Computed values

| formula | symmetry | case | method | remark | result |
|---|---|---|---|---|---|
| ordered Ta0.5Nb0.5As0.5P0.5 | Imm2 | sheared by +2.25% between the [001] and [010] axes | GGA-PBEsol | - | strain energy 2.982 meV/atom; shearing stress (τ) 2.594 GPa |
| ordered SrZr0.5Ti0.5O3 | Fm-3m | uniaxially strained by -2% along [001] | rigid-ion Morse (force field) | - | strain energy 4.062 meV/atom; uniaxial stress (+ tensile, − compressive) -5.115 GPa |
| ordered In0.8Ga0.2As | Imm2 | sheared by +1.5% between the [010] and [100] axes | PET-MAD-S 1.6+D3(BJ) (machine-learned potential) | - | strain energy 0.342 meV/atom; shearing stress (τ) 0.262 GPa |
| ordered Cd0.375Zn0.625S | P3m1 | uniaxial ε_[1-100] = +3%, ε⊥ = 0 | GGA-PBEsol | - | strain energy 5.320 meV/atom; uniaxial stress (+ tensile, − compressive) 2.921 GPa |
| Mg2Zn5O7 | Cm | +2.4% biaxial strain in the (001) plane, other dimensions held | SevenNet-0 (machine-learned potential) | - | strain energy 12.32 meV/atom; ⟨σ∥⟩ (tension positive) 6.335 GPa |
| TaNbN | Cm | +1.6% uniaxial strain along [100] | MACE-MPA-0 (machine-learned potential) | - | strain energy 2.949 meV/atom; uniaxial stress (+ tensile, − compressive) 4.351 GPa |
| GaB2N3 | Imm2 | -0.8% biaxial strain in the (001) plane | PET-OMAD-S (machine-learned potential) | - | strain energy 1.663 meV/atom; ⟨σ∥⟩ (tension positive) -4.595 GPa |
| Fe2CoNiB4 | Pm | -1.5% biaxial strain in the (100) plane, other dimensions held | MACE-MPA-0 (machine-learned potential) | - | strain energy 6.507 meV/atom; ⟨σ∥⟩ (tension positive) -9.257 GPa |
| vacancy-ordered double perovskite Cs2SnCl6 | Fm-3m | biaxially strained by -2% in the (001) plane | GGA-PBEsol | - | strain energy 1.668 meV/atom; ⟨σ∥⟩ (tension positive) -0.456 GPa |
| Fe2CoNi | P4/mmm | uniaxially strained by +0.5% along [001] | EAM (force field) | doubtful: it relaxed to a cell whose proportions differ from the given one's by over 8% | strain energy 0.043 meV/atom; uniaxial stress (+ tensile, − compressive) 0.260 GPa |
| LiInTe2 | P3m1 | +2.25% biaxial strain parallel to (0001), zero out-of-plane strain | GGA-PBE | - | strain energy 6.689 meV/atom; ⟨σ∥⟩ (tension positive) 1.232 GPa |
| ordered Si0.5Ge0.25Sn0.25 | P3m1 | uniaxially strained by +1.5% along [11-20] | GFN1-xTB (tight binding) | - | strain energy 1.325 meV/atom; uniaxial stress (+ tensile, − compressive) 1.137 GPa |
| Pb6S3SeTe2 | C2/m | uniaxially strained by -1.6% along [100] | PET-OMAD-S (machine-learned potential) | - | strain energy 0.743 meV/atom; uniaxial stress (+ tensile, − compressive) -0.525 GPa |
| CsCl-type LiHg | Pm-3m | uniaxially strained by -1.5% along [110] | PET-OMat-S (machine-learned potential) | - | strain energy 0.771 meV/atom; uniaxial stress (+ tensile, − compressive) -0.895 GPa |
| NbO2 | I41/amd | -1% biaxial strain in the (001) plane | SevenNet-l3i5 (machine-learned potential) | - | strain energy 4.234 meV/atom; ⟨σ∥⟩ (tension positive) -5.616 GPa |
| ScNbH2 | Pmmm | +2.4% uniaxial strain along [100] | MACE-MPA-0 (machine-learned potential) | - | strain energy 2.315 meV/atom; uniaxial stress (+ tensile, − compressive) 2.584 GPa |
| ordered CdS0.5Se0.5 | I2_12_12_1 | +2% biaxial strain parallel to (001), zero out-of-plane strain | Stillinger-Weber (force field) | - | strain energy 8.458 meV/atom; ⟨σ∥⟩ (tension positive) 2.499 GPa |
| orthorhombic Ag8SnSe6 | - | biaxially strained by +1.5% in the (001) plane | PET-MAD-S 1.6 (machine-learned potential) | - | strain energy 1.517 meV/atom; ⟨σ∥⟩ (tension positive) 0.708 GPa |
| GeSi5 | I-4m2 | biaxially strained by -2.25% in the (001) plane | DFT-LDA | - | strain energy 11.22 meV/atom; ⟨σ∥⟩ (tension positive) -4.035 GPa |
| In2GaAs3 | P3m1 | +1.5% biaxial strain in the (0001) plane | r2SCAN+D4 | - | strain energy 4.602 meV/atom; ⟨σ∥⟩ (tension positive) 1.833 GPa |
| ordered Ga0.25Al0.75P0.25As0.75 | Cm | uniaxially strained by +1.6% along [010] | GFN1-xTB (tight binding) | - | strain energy 1.407 meV/atom; uniaxial stress (+ tensile, − compressive) 1.273 GPa |
| chalcopyrite CuInSe2 | - | uniaxially strained by +2.25% along [110] | MACE-MPA-0 (machine-learned potential) | - | strain energy 2.026 meV/atom; uniaxial stress (+ tensile, − compressive) 1.132 GPa |
| AuNiSn2 | P-6m2 | biaxially strained by -1.2% in the (0001) plane | MACE-MPA-0 (machine-learned potential) | - | strain energy 2.333 meV/atom; ⟨σ∥⟩ (tension positive) -1.490 GPa |
| MnFe2Ni9 | P4/mmm | biaxially strained by -0.5% in the (001) plane | MACE-MPA-0 (machine-learned potential) | - | strain energy 0.508 meV/atom; ⟨σ∥⟩ (tension positive) -1.470 GPa |